Computed values

With DFT (r2SCAN), we obtain for Na2NiO2 (#71) a unit-cell edge length a of 2.832 Å, a cell parameter along the b axis of 4.533 Å, a c lattice constant of 9.440 Å, a crystal density of 3.745 g cm⁻³, a mean nearest-neighbour (NN) spacing of 2.047 Å and a shortest Na–neighbor distance in the first coordination shell of 2.292 Å.

Calculations on C7H7NO3S (#2) (at 2 GPa) with rVV10 yield a calculated smallest direct gap of 1.500 eV.

Calculations on Ba3Au2P4 (#12) with rev-vdW-DF2 yield a calculated band-gap energy of 0.00 eV.

With hybrid DFT (HSE06), we obtain for La2Lu2SiGeO (#63) an electronic DOS in a window of about ±0.4 eV centered on the Fermi energy of 0.596 states/eV per atom.

Calculations on Hf3GaC (#221) with LDA (VWN) yield an electronic DOS in a window of about ±0.2 eV centered on the Fermi energy of 0.485 states/eV per atom.

With DFT (LDA), we obtain for Hg3ZrSe2Br6 (#14) (remark: doubtful: it includes the strain energy of another functional's geometry) a formation energy per atom of -1.05 eV atom⁻¹.

With DFT (LDA), we obtain for rocksalt lead telluride (strained +3.6% in shear between [110] and [001]) an E_strain of 2.085 meV atom⁻¹ and a shear component of the stress tensor of 0.575 GPa.

With BEEF-vdW, we obtain for Na2CdSTe (#156) an electron band mass of 0.14 m_0.

With HSE06+D3(BJ), we obtain for HfSn4S4Se6 (#156) ((0001)-plane biaxial strain: +2%, cell clamped out of plane) a calculated band-gap energy of 1.38 eV.

With PET-OMat-S (machine-learned potential), we obtain for α-Ta2C (P-3m1) (-1.5% biaxial strain in the (11-20) plane) an E_strain of 9.956 meV atom⁻¹ and a mean in-plane stress σ∥ (positive = tensile) of -7.828 GPa.

With r²SCAN+D4, we obtain for ordered Mg0.5Cd0.5B2 (#8) (remark: doubtful: it includes the strain energy of another functional's geometry) a formation energy per atom of 0.15 eV atom⁻¹.

With OFR2, we obtain for Ti3NbFe (#12) (at 2 GPa) an electronic DOS in a window of about ±0.2 eV centered on the Fermi energy of 1.014 states/eV per atom.

With DFT (PBEsol), we obtain for NiGaSe2 (#38) an electronic DOS in a window of about ±0.4 eV centered on the Fermi energy of 0.552 states/eV per atom and an energy relative to the I-42d ordering of 11.89 meV atom⁻¹.

With hybrid DFT (HSE06), we obtain for GdY3Ti4O12 (Pm) (remark: not the ground state) a largest on-site spin moment of 6.953 μ_B.

With DFT (r2SCAN), we obtain for CuVO3 (#204) (remark: doubtful: two programs disagree under PBEsol) a reflectance R at λ = 589 nm of 32.60 %, an absorption index k at 589 nm of 1.621 and an absorption index k at 193 nm of 1.123.

Calculations on HgGe2SnSe4 (Cmmm) with PET-OMat-S (machine-learned potential) yield a cell volume per atom of 24.6 A^3/atom.